Computed values

compound  symmetry  measured  functional  remark  bulk elastic modulus [GPa]
Al3PAs2  P3m1  -  WC  -  77
beta′-ZnCu  -  bulk modulus 116.2 GPa (298 K, adiabatic)  LDA  -  153
Mn  Fm-3m  Mn (α, I-43m): bulk modulus 120 GPa  PBEsol  -  312
tetragonal HfO₂  -  HfO2 (PbCl2 type, Pnma): bulk modulus 340 GPa  WC  -  206
rutile SnO₂  -  bulk modulus 203 GPa (rutile)  PET-OMAD-S (machine-learned potential)  -  182
monoclinic ZrGeO₄  P2₁  ZrGeO4 (I41/a): bulk modulus 238 GPa  SevenNet-0 (machine-learned potential)  doubtful: it relaxed to a cell whose proportions differ from the given one's by over 8%  184
half-Heusler ScAuSn  F-43m  -  PBEsol  -  103
cubic SnTiSrBaO₆  F4̄3m  -  MACE-MPA-0 (machine-learned potential)  -  150